Simulation summary

formula, space group, theory, number of electrons in occupied 5f states per Np atom, band center ε_5f − E_VBM of occupied Np states [eV], number of electrons in occupied 3p states per S atom, band center ε_3p − E_VBM of occupied S states [eV]
Rb2GaNpS5, No. 36, r²SCAN+rVV10, 3.9, -1.52, 4.6, -2.26